Within vdW-DF3-opt1, Li incorporated on the Mg sublattice (Li_Mg) in Ba3MgO (Pm-3m) (1 out of 8) is found to have a density of states within about 0.4 eV of the Fermi energy of 0.951 states/eV per atom. A neutral Te antisite on the P site (Te_P) in CoPTe (Pmn21) (calculated in a cell of 24 atoms) was studied in DFT (PBEsol), where its density of states within about 0.4 eV of the Fermi energy equals 0.372 states/eV per atom. Within optB88-vdW, YHf5N6 (C2/m) is found to have a density of states within about 0.4 eV of the Fermi energy of 0.305 states/eV per atom. A neutral Sn-on-Ru antisite in La3Ru2Sn7 (P2/m) (24-atom cell) was studied in DFT (r2SCAN), where its density of states within about 0.4 eV of the Fermi energy equals 0.507 states/eV per atom. Cu4In3Sn3BiSb (Pm) was studied in DFT (r2SCAN), where its density of states within about 0.4 eV of the Fermi energy equals 0.351 states/eV per atom and its alloy formation enthalpy from the R3m parent compounds Cu4In3Sn3Sb2 and Cu4In3Sn3Bi2 equals -0.581 meV per atom. Within optPBE-vdW, Pd3S (Cmcm) is found to have a density of states within about 0.4 eV of the Fermi energy of 0.606 states/eV per atom. Within DFT (r2SCAN), a neutral missing Ta atom (v_Ta) (next to 3 C and 3 N) in Ta4WC2N3 (Cm) (calculated in a cell of 30 atoms) is found to have a density of states within about 0.4 eV of the Fermi energy of 0.281 states/eV per atom. Sr2Pd3InGe4 (P-4m2) was studied in DFT (r2SCAN), where its density of states within about 0.4 eV of the Fermi energy equals 0.404 states/eV per atom. CuPt3Co4O8 (R-3m) was studied in OFR2 (remark: doubtful), where its density of states within about 0.4 eV of the Fermi energy equals 0.283 states/eV per atom. Sr2MgRhO6 (I4/m) was studied in vdW-DF-C09 (remark: not the ground state), where its density of states within about 0.4 eV of the Fermi energy equals 0.643 states/eV per atom. P incorporated on the C sublattice (P_C) in ScMnFe2C (P4/mmm) (1 out of 8) was studied in HSEsol, where its density of states within about 0.4 eV of the Fermi energy equals 0.343 states/eV per atom, its spin polarisation in the vicinity of the Fermi level equals -18.12 %, its total spin magnetic moment of the cell equals 35.23 Bohr magnetons and its maximum site-projected spin moment equals 3.246 Bohr magnetons. Within DFT (r2SCAN), La3YSb4 (Cmmm) is found to have a density of states within about 0.4 eV of the Fermi energy of 0.115 states/eV per atom. Ti incorporated on the Nb sublattice (Ti_Nb) (site 1 of 3) in Nb5WC2N4 (Imm2) (1 out of 10) was studied in DFT (PBEsol), where its density of states within about 0.4 eV of the Fermi energy equals 0.380 states/eV per atom. PdPt3Cu2Al2 (Fmm2) was studied in DFT (PBEsol), where its density of states within about 0.4 eV of the Fermi energy equals 0.244 states/eV per atom, its Voigt–Reuss–Hill shear modulus equals 80.74 GPa, its Hill-averaged Young's modulus equals 214.7 GPa, its highest phonon frequency at q = 0 for the cell used in the calculation equals 350.4 1/cm, its alloy formation enthalpy from the Pmmm parent compounds Pt2CuAl and Pd2CuAl equals -4.818 meV per atom and its VRH Poisson's ratio equals 0.330. Within hybrid DFT (HSE06), vanadium incorporated on the Mo sublattice in Mo2CSi (P-6m2) (1 out of 18) is found to have a density of states within about 0.4 eV of the Fermi energy of 0.376 states/eV per atom. Within SCAN+rVV10, V2Te3 (R-3c) is found to have a density of states within about 0.4 eV of the Fermi energy of 0.700 states/eV per atom and a maximum site-projected spin moment of 2.171 Bohr magnetons. Within hybrid DFT (HSE06), FePtNi2 (I-4m2) is found to have a density of states within about 0.4 eV of the Fermi energy of 0.289 states/eV per atom, a spin polarisation in the vicinity of the Fermi level of -36.97 % and a maximum site-projected spin moment of 3.520 Bohr magnetons. A neutral missing Ru atom (v_Ru) in Hf2RuRh (Fm-3m) (calculated in a cell of 32 atoms) was studied in r2SCAN+SOC, where its density of states within about 0.4 eV of the Fermi energy equals 0.679 states/eV per atom. Within hybrid DFT (HSE06), a neutral Sn vacancy in Ti5Sn2 (C2/m) (28-atom cell) is found to have a density of states within about 0.4 eV of the Fermi energy of 0.693 states/eV per atom. Ni6ZnGa8 (R-3) was studied in hybrid DFT (HSE06), where its density of states within about 0.4 eV of the Fermi energy equals 0.254 states/eV per atom. A neutral missing Ge atom (v_Ge) (next to 4 Ni, 1 Pd and 4 Rh) in RhPdNi2Ge2 (P4mm) (calculated in a cell of 24 atoms) was studied in HISS, where its density of states within about 0.4 eV of the Fermi energy equals 0.411 states/eV per atom. Within DFT (PBEsol), Pt incorporated on the Co sublattice (Pt_Co) in Ru2IrCo (P-6m2) (x_Pt = 25%) is found to have a density of states within about 0.4 eV of the Fermi energy of 1.082 states/eV per atom, a spin polarisation in the vicinity of the Fermi level of 1.02 % and a maximum site-projected spin moment of 0.945 Bohr magnetons. Within hybrid DFT (HSE06), Zr2N (P-3m1) is found to have a density of states within about 0.4 eV of the Fermi energy of 0.570 states/eV per atom. Within optB86b-vdW, Bi incorporated on the Ti sublattice (Bi_Ti) in ordered Hf0.5Ti0.5Se1.5Te0.5 (P21/m) (1 out of 4) (remark: doubtful: the average over energy may be far from the value at the Fermi level itself, and can even change the other way) is found to have a density of states within about 0.4 eV of the Fermi energy of 0.324 states/eV per atom. Within mBEEF, a neutral missing Co atom (v_Co) (4-fold site) in FeCo6P4 (P-6m2) (calculated in a cell of 33 atoms) (remark: not the ground state) is found to have a density of states within about 0.4 eV of the Fermi energy of 0.512 states/eV per atom, a spin polarisation in the vicinity of the Fermi level of -27.69 %, a total spin magnetic moment of the cell of 10.52 Bohr magnetons and a maximum site-projected spin moment of 3.044 Bohr magnetons. Li incorporated on the Co sublattice (Li_Co) (site 1 of 2) in Co2Si (Pnma) (1 out of 16) was studied in HISS, where its density of states within about 0.4 eV of the Fermi energy equals 0.129 states/eV per atom, its spin polarisation in the vicinity of the Fermi level equals 60.23 %, its total spin magnetic moment of the cell equals 18 Bohr magnetons and its maximum site-projected spin moment equals 1.733 Bohr magnetons. As incorporated on the Cu sublattice (As_Cu) in NiAs-type SnCu (x_As = 25%) was studied in vdW-DF3-opt1, where its density of states within about 0.4 eV of the Fermi energy equals 0.406 states/eV per atom. Within DFT (r2SCAN), ScV4Al8 (I4/mmm) is found to have a density of states within about 0.4 eV of the Fermi energy of 0.604 states/eV per atom. Within DFT (LDA), PtS (Fm-3m) is found to have a density of states within about 0.4 eV of the Fermi energy of 0.481 states/eV per atom. LuIr3B2 (P6/mmm) was studied in DFT (r2SCAN), where its density of states within about 0.4 eV of the Fermi energy equals 0.298 states/eV per atom. Within hybrid DFT (HSE06), Zn substituting for Co in HfIrCoIn (F-43m) (1 in 8) is found to have a density of states within about 0.4 eV of the Fermi energy of 0.309 states/eV per atom, a spin polarisation in the vicinity of the Fermi level of 42.78 %, a total spin magnetic moment of the cell of 7.298 Bohr magnetons and a maximum site-projected spin moment of 1.702 Bohr magnetons. Within BEEF-vdW, HfTa3Nb2N6 (P3m1) is found to have a density of states within about 0.4 eV of the Fermi energy of 0.222 states/eV per atom.